formula, symmetry, system, method, remark, result
"indium zinc oxide (amorphous, 1 In per 5 Zn)", -, O atom (of those within 4 Å) whose 1s level changes most at interstitial H (charge -1), DFT-r2SCAN, such values missed their lab check; a learned potential made the glass; some sites aren't minima in HSE06; some sites include a lasting rearrangement of the glass; most sites probably have a lower form, size of the quadrupole coupling C_Q of ¹⁷O (mean over the 7 sites where it's bonded to 4 Zn) 2.62 MHz
a free-standing (101) film of 4 cation layers cut from polar orthorhombic (Pca21) ZrO2, -, "polar axis c, 1×2 cell, with 1 × (O²⁻ added on the positive face and O²⁻ taken off on the negative face) per 74 Å² cell", r2SCAN on r2SCAN+rVV10 geometries, not checked against measurements; the bare film is only metastable; it may have no barrier to the lower form; only metastable, "energy change from the bare film (per pair of charges put on the faces, negative if favorable) -0.544 eV"
the reaction CO2* → CO* + O* on Ru/Si-terminated CsCl-type RuSi(110) precovered with 6.2 CO per nm², -, 0.97 nm² cell, harmonic transition-state theory on optB88-vdW//rev-vdW-DF2, the same calculation in rev-vdW-DF2 missed its lab check on clean surfaces' barriers; any barrier to entering the layer is left out, "log10 of the reaction probability per collision from the gas (300 °C, if the layer doesn't block it) -3.4"
"Ta2O5 etching by aqueous HF2⁻ plus NH4⁺ (cluster TaO(OH)2-OTaO(OH)2, Ta-O bond broken)", -, "explicit solvation by 3 further H2O, 1 mol/L etchant with its constituents already together, a pathway other than the lowest identified, initiated by coordination of the new group to the metal", LC-ωPBE-D3(BJ)/SMD//B3LYP-D4, "this method missed its lab check; the vibrations don't confirm a saddle; the metal has fewer neighbors than in many solids, so may react far more easily than its film; the metal may hold too few waters; ωB97M-V's barriers on metals are below measured ones; forms with a further bridge, which can be much lower, were left out", Gibbs energy barrier at 25 °C (largest rise from the reactants or any minimum reached first) 73.3 kJ/mol
CHCHCHCC* dissociation into C2H2* and CHCC* on the Hf/N-terminated HfN(100) surface, -, -, optB88-vdW//rev-vdW-DF2, the same calculation in rev-vdW-DF2 missed its lab check, activation barrier from the adsorbed reactant 1.15 eV
"AlN(0001), with three F for every four top Al atoms", -, "surface F atom (bonded to Al; accepting an H bond from N; 0.1 Å below the adsorbate-free surface's top heavy atom; F-Al 1.67 Å; one of 3 alike) beside intact adsorbed NH3, coverage 1.00 per nm²", r2SCAN+rVV10, the slab has an unscreened polarization field; a bond of the surface opens, hydrogen-bond length from H to its acceptor (accepted from N) 1.94 Å
gas-phase dissociation LaH(NEtMe)2⁺ → LaH(NEtMe)⁺ (rearranged) + NEtMe, -, -, ωB97M-V//ωB97X-D3(BJ), not checked against measurements, dissociation energy at 0 K 1.73 eV
outward diffusion of N at the Si/Ti-terminated Ti5Si3(0001) surface, -, "the most weakly bound atom of an adsorbed layer of 4.2 N atoms/nm² (2 per cell), with the others left on the surface, from its most stable site 2.15 to 4.3 Å deep to that up to 2.15 Å deep", r2SCAN+rVV10 + harmonic transition-state theory on rescaled rev-vdW-DF2 geometries and vibrations, not checked against measurements; the slab may have a lower magnetic state, log10 of the rate constant in s⁻¹ (200 °C) -24.3; log10 of the rate constant in s⁻¹ (300 °C) -17.8; log10 of the rate constant in s⁻¹ (400 °C) -13.2
"clean Si(001)-2×1, strained by −1.5% in its plane", -, "reaction Sb (adatom) + Si (top layer) → Sb (top layer) + Si (adatom) (an adatom's exchange into the top layer), 2.29 nm² cell", HSE06-D3(BJ)//r2SCAN+rVV10, not checked against measurements, reaction energy -0.33 eV
α-cristobalite SiO2(101) with 4.9 single silanols per nm², -, "band of the O-H stretch of OH bonded to Si (one mode per cell) at the reacting site before the step Mg-O-H* + HfCl4 → Mg-O-HfCl3* + HCl (earlier: MgCp2 binds at O-H and loses Cp as CpH, then H2O replaces the grafted group's Cp with OH, releasing CpH), 1.6 nm² cell", DFT-PBEsol, "not checked against measurements; other bonds also changed, which the equation doesn't show", "infrared intensity (per cell, field normal to the surface) 2.4 km/mol"
HfB2, P6/mmm, "Sn migration by the vacancy mechanism, on Hf's site, paired with a vacancy of Hf", optB86b-vdW on r2SCAN geometries, not checked against measurements; an upper bound; activation energies built on it missed their lab check, migration barrier (within the (001) plane) 5.55 eV; upper bound on the migration barrier (in all three dimensions) 9.13 eV; top of the highest hop in which the guest moves (above the lowest guest-vacancy pair) 0.72 eV
Si, Fd-3m, "interstitial Mn at the 90° Shockley partial, Burgers vector 1/6⟨112⟩, line along ⟨110⟩, glide plane (111), core structure: glide set, with the single-period reconstruction, one defect per 15.4 Å of line", HSE06 on r2SCAN geometries, "the same calculation in r2SCAN missed its lab check; the clean core has a lower form, which was corrected for", "binding energy to the dislocation (positive if they attract, charge +1) 0.50 eV; binding energy to the dislocation (positive if they attract, charge 0) 0.46 eV"
gaseous Nb(O)H(OiPr)2, -, name: hydridodiisopropoxooxoniobium, ωB97X-D3(BJ), -, largest O-Nb-O angle 113 degrees
single interstitial Ti atom in a-Si2N2O, -, "q = +1, EF = Eg/2 above the VBM, average of the lowest-energy sites of all cells", HSE06 on r2SCAN geometries, not checked against measurements; a learned potential made the glass; the guest binds to a flaw of the glass in some cells; the glass settled further in some cells, solution energy (against a free Ti atom) -5.24 eV
cubic ordered Mg0.75Cd0.25Te, P-43m, "substitutional molybdenum impurity at the cadmium site, ordered alloy", DFT-HSE06, -, emission width at 300 K (electron capture at charge +1) 0.33 eV
GaN (gallium nitride), -, "substitutional scandium impurity at the gallium site next to fluorine at an interstitial site, spin state with total moment 0 μB for defect charge +1 and 1 μB for defect charge 0", HISS, the same atoms are lower as another defect; a lower electronic state was found; one charge is never the lowest (negative U); such values missed their lab check, "relaxation energy (charge +1, from the geometry of charge 0) 2.05 eV"
aqueous [WOF4(OH)]⁻ + e⁻ = [WOF4(OH)]²⁻, -, -, PBE0-D3(BJ)/SMD//B3LYP-D4 with 12 explicit outer waters, the method's mean absolute error on like measurements is 0.19 V, standard reduction potential vs SHE -0.29 V
bare Mo(110), -, "O atom (bonded to C, and to 2 Mo of the surface; one of 2 alike) of intact adsorbed dicobalt hexacarbonyl tert-butylacetylene, coverage 0.65 per nm²", RPBE ΔSCF on r2SCAN+rVV10 geometries, "its lab check passed, but had no case like this; partly dissociated, with a bond stretched by over 18%", "core-level O 1s binding energy (from the Fermi level, calibrated to one measured line) 531.30 eV"
oxygen-vacancy–hydrogen complex near the interface of an amorphous Al2O3 film on amorphous InGa3Zn2O8, -, "depth in a-Al2O3 = 5.2 Å, relative to interface 1", DFT-HSE06, one site in one model; a lower structure may be missing; the passivant doesn't stay bonded at the defect; its depth differs with its charge; not checked against measurements, binding energy (positive if bound) relative to a free H atom (charge +2 before and after) 1.40 eV
3C-silicon carbide, -, "substitutional iron impurity at the silicon site, 3C polytype, charge 0, spin 2, about C3v symmetry, nucleus: C with 3 Si at 1.88 to 1.90 Å and 1 Fe at 1.99 Å, 1.99 Å from the atom with the most spin", DFT-HSE06, may be spin-contaminated, principal ¹³C hyperfine value (smallest in size) -4.20 MHz; principal ¹³C hyperfine value (middle in size) -4.20 MHz; principal ¹³C hyperfine value (largest in size) -19.7 MHz; core-polarization part of the isotropic ¹³C hyperfine coupling 6.25 MHz
"SiMe3(NMe2) adsorbed on fluorinated wurtzite ZnO(0001), with 5.6 bridging F per nm²", -, molecularly adsorbed at 0.92 per nm², rev-vdW-DF2//r2SCAN+rVV10, not checked against measurements; the slab has an unscreened polarization field; a bond of the surface opens, adsorption energy (negative if bound) -1.21 eV
gaseous TiCl3(OtBu), -, name: (tert-butoxo)trichlorotitanium, binary-encounter-Bethe (BEB) theory on Hartree-Fock orbitals with an ωB97M-V threshold, not checked against measurements, total electron-impact ionization cross section at 12 eV 0.222 Å²; total electron-impact ionization cross section at 15 eV 1.86 Å²
"monoclinic (P21/c) ZrO2 with Mg on 3.12% of the cation sites, compensating vacancies on 1.56% of the O sites and uncompensated vacancies on 3.12% of the O sites", -, "stress-free, one quasi-random Zr31MgO61 cell", r2SCAN+rVV10, -, density 5.679 g/cm³; effective polar phonon frequency 354 cm-1
amorphous In-Ga-Zn-O (In:Ga:Zn = 1:3:6), -, "O atom (bonded to 1 In and 2 Ga; to 1 In, 2 Ga and 1 Zn without the defect; 3.69 Å from the defect) at interstitial H (charge +1; as a hydroxyl; nearest metals Zn at 2.3 Å, Zn at 2.4 Å, Zn at 2.5 Å, Zn at 2.6 Å and In at 2.8 Å)", DFT-r2SCAN, such values missed their lab check; a learned potential made the glass; includes a lasting rearrangement of the glass, quadrupole coupling C_Q of ¹⁷O 4.35 MHz; field-gradient asymmetry η 0.85
SiF3N(CH3)2* dissociation into N(CH3)2* and SiF3* on the Co/Si-terminated CoSi2(110) surface, -, -, optB88-vdW//rev-vdW-DF2, not checked against measurements, reaction energy (each species adsorbed separately) -0.70 eV
amorphous HfO2 with a surface OH density of 6.7 nm⁻², -, "band of the antisymmetric Mo-O stretch of O bonded to Hf and Mo (one mode per cell) at the reacting site after the step O-H* + MoO2Cl2 → O-MoO2Cl* + HCl, simulation cell of 1.2 nm²", DFT-PBEsol, "one small patch, and a learned potential made the glass; the product may have lower forms", mean length of the stretching bonds 1.789 Å
the reaction Ti(C6H6)2* → Ti(C6H6)* + C6H6* on Si-terminated C54-TiSi2(111) precovered with 5.5 I per nm², -, 1.82 nm² cell, harmonic transition-state theory on r2SCAN+rVV10//rev-vdW-DF2, "the same calculation in rev-vdW-DF2 missed its lab check on clean surfaces' barriers; DFT didn't follow the whole path; may be too fast, as any rise to the separated fragments isn't counted", "log10 of the forward rate constant in s⁻¹ (200 °C) 10.1; log10 of the forward rate constant in s⁻¹ (300 °C) 10.6; log10 of the forward rate constant in s⁻¹ (400 °C) 11.0; log10 of the reaction probability per collision from the gas (300 °C, if the layer doesn't block it) 0.0"
(111) face of TiN with NH filling all positions of the missing next nitrogen layer, -, "surface N atom (bonded to 3 Ti, and to Ta of the adsorbate; 0.2 Å above the adsorbate-free surface's top heavy atom) beside the adsorbed product of the step N-H* + Ta(NMe2)5 → N-Ta(NMe2)4* + HNMe2, θ = 1.08 nm⁻²", RPBE ΔSCF on r2SCAN+rVV10 geometries, "its lab check passed, but had no case like this; an idealized termination; the product may have lower forms", "core-level N 1s binding energy (from the Fermi level, calibrated to one measured line) 396.43 eV; core-level N 1s binding-energy shift (relative to the substrate's own line) -0.79 eV"
"O/Ru(0001) at θ = 1/4 ML, hcp hollow sites, (2×2)", -, "band of the C-H stretch of CH bonded to two C and Ru (8 modes per cell) at the reacting site after the step RuCp2 → C10H9Ru* + H* (RuCp2 dissociates at a C-H bond of a ring), simulation cell of 1.0 nm²", r2SCAN+rVV10, the product may have lower forms, mean length of the stretching bonds 1.081 Å; Cartesian force constant between the bond's two atoms (along the bond) 33.7 eV/Å²
Si0.5Ge0.5(100)-(2×1):H (one H per dimer atom), -, "etch step F2(g) → F (on a further Si) + F (on the site's own Si), with the surface's Ge-Si (the named bond) parted, and Ge-H formed (the first reaction of F2 near the Si-Ge back bond of (*Ge)2(*GeH)SiH), near the site: one Ge that starts bonded to Si at 2.39, Si at 2.40, Si at 2.44 and Ge at 2.45 Å, 1.22 nm² cell", HSE06-D3(BJ)//r2SCAN+rVV10, "its k-points omit Γ, so the gap may be too wide; one random arrangement of the alloy", "calculated gap of the thin slab with its surface states (before the step) 2.07 eV; highest occupied level of the slab (before the step, relative to vacuum) -5.27 eV; lowest unoccupied level of the slab (before the step, relative to vacuum) -3.20 eV; calculated gap of the thin slab with its surface states (with the products adsorbed) 1.71 eV"
"barium and tungsten co-doped ZrO2, monoclinic P21/c polymorph, 3.12% and 3.12% of cation sites respectively", -, "cell and ions relaxed to zero stress, single Zr30BaWO64 SQS cell", r2SCAN+rVV10, not checked against measurements, Hill bulk modulus 153 GPa; Hill shear modulus 89 GPa
amorphous In-Ga-Zn oxide (In:Ga:Zn = 5:1:6), -, "O atom (bonded to 1 Ga and 3 Zn; 3.88 Å from the defect) at interstitial H (charge -1; as H on metal; nearest metals Zn at 1.6 Å, Zn at 1.9 Å, In at 2.0 Å, Zn at 2.2 Å and In at 3.4 Å)", HSE06 on r2SCAN geometries, such values missed their lab check; a learned potential made the glass; usually not the lowest form at this charge, quadrupole coupling C_Q of ¹⁷O -4.04 MHz